Simulation summary

Ca3PtZn3 [P-1], Fe substituting for Pt, 1 in 4 by DFT-PBEsol -> substitution energy 2.98 eV
CdZn2SeTe2 [Cm], As substituting for Te (next to 2 Cd and 2 Zn), 1 in 12 by DFT (r2SCAN) (remark: doubtful) -> substitution energy 1.30 eV
BaSi2 [P6/mmm], Cs substituting for Ba, 1 in 12 by OFR2 (remark: doubtful: it includes the strain energy of another functional's geometry) -> substitution energy 1.88 eV
Ag2SnTe3 [Cc], Se substituting for Te (site 3 of 3), 1 in 18 by DFT (LDA) -> substitution energy -0.24 eV